According to r²SCAN+U, CaCrF$_5$ [C2/c] has a square root of the a-axis mean-square displacement of F at 298 K of 0.140 angstrom, a root-mean-square displacement of fluorine atoms along b at 298 K of 0.134 angstrom and a F c-axis RMS displacement at 298 K of 0.139 angstrom. According to r²SCAN, La$_3$O$_{16}$V$_4$Y [C222] (remark: without LO-TO splitting) has a highest Γ-point phonon frequency of 899 cm^-1. At the r²SCAN level, C$_2$Na$_2$O$_4$ [P2$_1$/c] shows an average on-site IFC (Na) of 56 N/m, an average on-site IFC (C) of 860 N/m and an average on-site IFC (O) of 415 N/m. At the r²SCAN level, alpha-Li$_2$O shows a lattice dilation term of the bandgap temperature coefficient at 300 K of -0.15 meV/K, an implicit (lattice dilation) part of the zero-point bandgap correction of -56 meV and a ΔE$_g$(300 K) from thermal expansion (incl. zero-point) of -77 meV.